According to DFT-r2SCAN, an additional Cl atom in a-Ta4N (mean across supercells) (remark: not checked against measurements; a learned potential made the glass) has a zero-point energy correction to the activation energy for permeation, Cl2(g) reference of 0.03 eV.